paramontroseite VO2, Zr_V, 1 out of 8
functional: optPBE-vdW
remark: doubtful: the cells may differ in a second way, such as a distortion that only some of them made, so their differences needn't come from the stated change
density of states N(E) averaged over approximately EF ± 0.4 eV: 0.501 states/eV per atom
max. atomic spin moment ms: 1.221 μB

HfTi4NbN6 (P3m1), neutral Hf_Ti (site 1 of 4), 48-atom supercell
functional: PBEsol
density of states N(E) averaged over approximately EF ± 0.4 eV: 0.401 states/eV per atom

Ir2CoNi (I4/mmm), Zn substituting for Co, 20% Zn
functional: N12
density of states N(E) averaged over approximately EF ± 0.4 eV: 1.489 states/eV per atom
max. atomic spin moment ms: 0.001 μB

AgGa6Sn (P4/mmm), Au_Ag, 1 out of 4
functional: r2SCAN
density of states N(E) averaged over approximately EF ± 0.4 eV: 0.347 states/eV per atom

Hf3Ge2 (P4/mbm), Ti_Ge, 1 out of 12
functional: HSEsol
density of states N(E) averaged over approximately EF ± 0.4 eV: 0.474 states/eV per atom

Cu11Ga3 (Pm)
functional: r²SCAN+D3(BJ)
density of states N(E) averaged over approximately EF ± 0.4 eV: 0.279 states/eV per atom

niggliite (PtSn), Si_Pt, 1 out of 16
functional: r²SCAN-L
density of states N(E) averaged over approximately EF ± 0.4 eV: 0.403 states/eV per atom

Co3Ni2Cu5 (P3m1), Fe_Cu (site 1 of 5), x_Fe = 20%
functional: OFR2
density of states N(E) averaged over approximately EF ± 0.4 eV: 0.806 states/eV per atom
near-EF spin polarization: -55.32 %
net magnetic moment of the simulation cell (spin only): 8.552 μB
max. atomic spin moment ms: 2.454 μB